Ni5CuGe3 [P63/mcm] | r2SCAN | enthalpy of formation -0.2 eV atom⁻¹
hexagonal rhenium tetraboride [P6₃/mmc] | r2SCAN | enthalpy of formation -0.2 eV atom⁻¹
BaHfSi3S9 [P-6c2] | r2SCAN | enthalpy of formation -1.1 eV atom⁻¹
schiavinatoite (NbBO₄) | r²SCAN+rVV10 | enthalpy of formation -2.9 eV atom⁻¹
LuMg2 [P4/nmm] | r2SCAN | enthalpy of formation 0.0 eV atom⁻¹
Ba2CuO3 [Immm] | r²SCAN+U | enthalpy of formation -2.2 eV atom⁻¹
tetragonal CaCdBe(SeO₄)F₄ [I4̄m2] | r2SCAN | enthalpy of formation -2.4 eV atom⁻¹
rhombohedral La₂FeAlO₆ [R3̄] | HSE06 | enthalpy of formation -3.1 eV atom⁻¹
monoclinic Bi₄Al₅Ir₃O₁₈ [P2] | r2SCAN | enthalpy of formation -1.9 eV atom⁻¹
monoclinic Sr₃BeIn₈I₃₂ [Cm] | optB86b-vdW | enthalpy of formation -0.7 eV atom⁻¹
orthorhombic NbMoCo₂Si₂ [Pmn2₁] | r2SCAN | enthalpy of formation -0.6 eV atom⁻¹
orthorhombic BaCu₂Te₂ [Pnma] | r2SCAN | enthalpy of formation -0.9 eV atom⁻¹